{"formula": "Ni at the (11-22)[1-100] symmetric tilt grain boundary in hcp Ru", "case": "boundary loaded with 1.06 solute atoms per nm²", "xc": "GGA-PBEsol", "remark": "the same calculation in r2SCAN missed its lab check", "lowest segregation energy E_seg,min with respect to the most stable solute site in bulk Ru (negative if bound) [eV]": -0.18}